Calculated properties

## MgCd$_2$Sc$_6$Ga$_3$ in No. 12
DFT-PBEsol results
DOS near E$_F$ (about ±0.4 eV): 0.718 states/eV per atom
shear modulus (VRH average): 40.59 GPa
VRH Young's modulus: 103.6 GPa
Poisson's ratio ν$_H$ in the Hill approximation: 0.277
longitudinal wave velocity of the polycrystalline aggregate: 5.068 km/s
polycrystalline transverse sound velocity: 2.817 km/s

## TaNb6WC4 in P3m1, +1% biaxial strain in the (0001) plane, other dimensions held
r²SCAN-L results
DOS near E$_F$ (about ±0.4 eV): 0.426 states/eV per atom

## Ba$_8$Cu$_3$Au$_3$Zn$_2$ in No. 1
optPBE-vdW results
DOS near E$_F$ (about ±0.4 eV): 0.776 states/eV per atom

## CrRu$_2$MgZn in No. 59
BEEF-vdW results
DOS near E$_F$ (about ±0.4 eV): 0.792 states/eV per atom

## Ta$_2$TiSi$_3$C$_6$ in No. 156
DFT-HSE06 results
DOS near E$_F$ (about ±0.4 eV): 0.257 states/eV per atom

## C$_{10}$H$_6$As$_4$O$_4$ in No. 69, -2.4% biaxial strain in the (001) plane
rVV10 results
DOS near E$_F$ (about ±0.4 eV): 0.070 states/eV per atom
E$_{strain}$: 0.686 meV/atom
mean in-plane stress σ$_∥$ (positive = tensile): -0.331 GPa

## KLiAgF6 in P-31c
mBEEF results
remark: doubtful: the average over energy may be far from the value at the Fermi level itself, and can even change the other way
DOS near E$_F$ (about ±0.4 eV): 0.608 states/eV per atom

## orthorhombic Cr$_3$C$_2$
rev-vdW-DF2 results
DOS near E$_F$ (about ±0.4 eV): 0.711 states/eV per atom

## Mn$_3$Pt in No. 115
DFT-r2SCAN results
DOS near E$_F$ (about ±0.4 eV): 0.620 states/eV per atom
maximum site-projected spin moment: 3.492 μ_B
measured: Mn3Pt (cubic, Pm-3m): ordered moment 3 μB (for Mn, 77 K)

## Zr$_2$WReS$_8$ in No. 25, +1.5% shear strain between [100] and [001]
DFT (LDA) results
DOS near E$_F$ (about ±0.4 eV): 0.429 states/eV per atom

## SnZn$_2$SeS$_2$ in No. 12, on the lattice of SnNi2SeS2
DFT-HSE06 results
DOS near E$_F$ (about ±0.4 eV): 0.078 states/eV per atom

## PuO in No. 166, +0.8% uniaxial strain along [1-100]
PBEsol+SOC results
remark: doubtful
DOS near E$_F$ (about ±0.4 eV): 1.603 states/eV per atom

## V$_4$Fe$_7$RhSi$_4$ in No. 215, on the lattice of Mn4Fe7RhSi4
DFT (LDA) results
DOS near E$_F$ (about ±0.4 eV): 1.089 states/eV per atom
spin polarization around the Fermi energy: 37.91 %
maximum site-projected spin moment: 0.681 μ_B

## Pd$_6$Te$_5$S in No. 155
DFT-HSE06 results
DOS near E$_F$ (about ±0.4 eV): 0.420 states/eV per atom

## Cu$_5$AuAg$_2$In$_6$Sn$_2$ in No. 42, +2.4% biaxial strain in the (010) plane
DFT-PBEsol results
DOS near E$_F$ (about ±0.4 eV): 0.309 states/eV per atom
mean in-plane stress σ$_∥$ (positive = tensile): 2.125 GPa

## TaIr in Pmma
DFT-r2SCAN results
DOS near E$_F$ (about ±0.4 eV): 0.726 states/eV per atom

## CrCoPt6 in P4mm, -2% biaxial strain in the (001) plane
r²SCAN+rVV10 results
DOS near E$_F$ (about ±0.4 eV): 0.979 states/eV per atom
maximum site-projected spin moment: 3.201 μ_B

## Y$_8$C$_2$BiP$_3$ in No. 38
BEEF-vdW results
DOS near E$_F$ (about ±0.4 eV): 0.693 states/eV per atom

## NiPd$_7$B$_4$ in No. 8, -0.8% uniaxial strain along [001]
DFT-PBEsol results
DOS near E$_F$ (about ±0.4 eV): 0.285 states/eV per atom
E$_{strain}$: 0.531 meV/atom
uniaxial stress σ (positive in tension): -1.708 GPa

## Fe$_2$Co$_7$Pt$_3$ in No. 8
DFT-HSE06 results
DOS near E$_F$ (about ±0.4 eV): 0.315 states/eV per atom
spin polarization around the Fermi energy: -32.21 %
maximum site-projected spin moment: 3.396 μ_B

## MnPt$_2$Pd$_8$ in No. 12, no spin
DFT-r2SCAN results
DOS near E$_F$ (about ±0.4 eV): 1.558 states/eV per atom
ΔE vs. FM start: 2845 meV per Mn atom

## Y$_3$IrCuNiAl$_3$ in No. 189
MS-B86bl results
DOS near E$_F$ (about ±0.4 eV): 0.769 states/eV per atom

## Ti$_4$GaC$_3$ MAX phase, -2% biaxial strain in the (0001) plane
DFT-PBEsol results
DOS near E$_F$ (about ±0.4 eV): 0.275 states/eV per atom
E$_{strain}$: 13.91 meV/atom
mean in-plane stress σ$_∥$ (positive = tensile): -9.790 GPa

## CoIn$_2$ in No. 70, +1.5% uniaxial strain along [001]
DFT-r2SCAN results
remark: doubtful: the average over energy may be far from the value at the Fermi level itself, and can even change the other way
DOS near E$_F$ (about ±0.4 eV): 0.866 states/eV per atom

## Cr$_4$ZnGa in No. 129
DFT-PBEsol results
remark: not the ground state; doubtful
DOS near E$_F$ (about ±0.4 eV): 0.681 states/eV per atom
shear modulus (VRH average): 91.49 GPa
VRH Young's modulus: 234.8 GPa
elastic constant C$_{11}$: 310.6 GPa
elastic constant C$_{12}$: 128.7 GPa
elastic constant C$_{13}$: 123.0 GPa

## SnNb$_3$Se$_6$Te$_2$ in No. 156, at 4.5 GPa
r²SCAN+rVV10 results
DOS near E$_F$ (about ±0.4 eV): 0.544 states/eV per atom

## Ni$_4$V$_2$Ge$_5$ in No. 72, on the lattice of Ti4V2Ge5
DFT-r2SCAN results
DOS near E$_F$ (about ±0.4 eV): 0.709 states/eV per atom

## Mn$_6$Te$_5$S in No. 155
DFT-r2SCAN results
remark: not the ground state; doubtful: it relaxed to a cell whose proportions differ from the given one's by over 8%
DOS near E$_F$ (about ±0.4 eV): 0.215 states/eV per atom
spin polarization around the Fermi energy: 6.33 %
maximum site-projected spin moment: 4.365 μ_B

## Cs$_2$PbCrCl$_6$ in No. 225, spins ferromagnetic
DFT-r2SCAN results
DOS near E$_F$ (about ±0.4 eV): 0.218 states/eV per atom
spin polarization around the Fermi energy: 100 %
maximum site-projected spin moment: 3.723 μ_B

## Sr$_2$Nb$_3$O$_8$ in No. 12
DFT (LDA) results
remark: doubtful: a missing or small moment may come from starting with too little spin, or none
DOS near E$_F$ (about ±0.4 eV): 0.313 states/eV per atom

## GdSn3 in P4/mmm
PBEsol+U+SOC results
DOS near E$_F$ (about ±0.4 eV): 0.477 states/eV per atom
maximum site-projected spin moment: 6.905 μ_B
maximum on-site orbital magnetic moment (absolute value): 0.005 μ_B

## Ti$_3$Ni$_4$Ge$_2$Si$_2$ in No. 71, +2% biaxial strain in the (001) plane
DFT-PBEsol results
DOS near E$_F$ (about ±0.4 eV): 0.564 states/eV per atom
E$_{strain}$: 10.52 meV/atom
mean in-plane stress σ$_∥$ (positive = tensile): 6.854 GPa